Q: What does LC-ωPBE-D3(BJ)/SMD//B3LYP-D4 give for the aqueous cleavage of the Si-O bond of SiH2(OH)-OSiH3 (a cluster model of hydrogen silsesquioxane) by H3PO4 (3 further explicit waters, etchant at 1 mol/L, an alternative to the lowest path found, associative path) (remark: this method missed its lab check)?
A: The Gibbs free energy of activation ΔG‡ at 25 °C for the greatest climb from the reactants or any previously reached minimum is 66.7 kJ mol⁻¹.

Q: What does ωB97M-V/C-PCM//B3LYP-D4 give for the aqueous cleavage of the Si-Si bond of Si(OSiH3)(SiH3)(OH)-SiH3 (a cluster model of silicon with oxygen) by HF (3 further explicit waters, etchant at 1 mol/L, associative path) (remark: this method missed its lab check; in ωB97M-V/SMD it lies below a neighboring minimum, so is no barrier from that side)?
A: The ΔG$_{TS1}$ vs. isolated reactants (Si–F bond making plus 2 H transfers, T = 25 °C) is 58.7 kJ mol⁻¹.